amorphous HfO2 with 6.7 OH groups/nm², surface Hf atom (bonded to 6 O, and to N of the adsorbate; 3.0 Å below the adsorbate-free surface's top heavy atom) beside the adsorbed product of the step O-H* + ZrCp(NMe2)3 → O-Zr(C5H5)(NMe2)2* + HNMe2, adsorbed at a surface density of 0.84 × 10¹⁴ per cm² by HSE06 ΔSCF on r2SCAN+rVV10 geometries (remark: its lab check passed, but had no case like this; one small patch, and a learned potential made the glass; the product may have lower forms; less sure for a transition metal in a compound) → core-level Hf 4f7/2 binding-energy shift (relative to the substrate's own line) 0.42 eV